{"formula": "a-In–Ga–Zn–O with cation ratio In:Ga:Zn = 3:1:1", "case": "42 In atoms, pristine structure from quench run 8", "xc": "r2SCAN", "remark": "not checked against measurements; a learned potential made the glass", "average initial-state In 1s binding energy shift of the 21 atoms coordinated by 5 O, relative to the average over all In atoms [eV]": 0.06, "average initial-state In 1s binding energy shift of the 19 atoms coordinated by 6 O, relative to the average over all In atoms [eV]": -0.07}
{"formula": "a-In–Ga–Zn–O with cation ratio In:Ga:Zn = 1:1:2", "case": "18 In atoms, pristine structure from quench run 7", "xc": "r2SCAN", "remark": "not checked against measurements; a learned potential made the glass", "average initial-state In 1s binding energy shift of the 6 atoms coordinated by 5 O, relative to the average over all In atoms [eV]": 0.16, "average initial-state In 1s binding energy shift of the 11 atoms coordinated by 6 O, relative to the average over all In atoms [eV]": -0.12}